* Gd2MgTl (Fm-3m): DFT (r2SCAN) Gd 5d projected DOS at the Fermi level (states/eV per Gd atom) 0.24, Gd 4f projected DOS at the Fermi level (states/eV per Gd atom) 0.008, Tl 6s projected DOS at the Fermi level (states/eV per Tl atom) 0.018, Tl 6p projected DOS at the Fermi level (states/eV per Tl atom) 0.076